Simulation summary

We ran r2SCAN+U on Tc3CrLi2O8 (No. 160) and found that its mh (∥ ab) is 0.91 m0 and its hole effective mass along the c axis is 2.0 m0.
When NpCaNaCl6 (No. 163) is calculated with r2SCAN+rVV10 shifted to the HSE06 gap, the ordinary index no at 589 nm (E ⊥ c) is 1.72 and the index of refraction along c at a wavelength of 589 nm is 1.66.
We ran r2SCAN on Pt2Fe (No. 12) and found that its DOS at EF with SOC is 0.75 per eV per atom and its atomization energy per atom with SOC is 5.19 eV atom⁻¹.
We ran r2SCAN on SnGa2La2 (No. 63) and found that its computed bandgap energy is 0.00 eV.